Simulation summary

According to r2SCAN meta-GGA, cubic antiperovskite CuNNi₃ has a largest atomic moment of 0.31 μB, a magnetisation of 0.23 T, a size of the spin polarisation at Fermi level of 43 % and a lead of parallel spins over the best other order of 9 meV per magnetic atom.
According to r2SCAN meta-GGA, EuLaO₆Ti₂ (space group #44) has a volume of 12.0 Å³ per atom.
At the HSEsol level, CdAlSiN3 (space group Cc) shows a calculated least direct gap of 4.25 eV and a density of 5.22 g/cm³.
At the r2SCAN meta-GGA level, C₃La₄ (space group #220) shows a volume of 22.0 Å³ per atom.